{"formula": "hexagonal BN", "case": "point defect N_B, at the measured lattice, charge -1, spin 1/2, about Cs symmetry, nucleus: B with 3 N at 1.42 to 1.45 Å, 5.25 Å from the atom with the most spin, mean of 2 alike", "xc": "r2SCAN on HSE06 geometries", "remark": "a lower, rearranged state exists", "quadrupole coupling eQVzz/h of ¹¹B [MHz]": 3.73, "net spin on the atom (in its Voronoi cell) [electrons]": 0.003}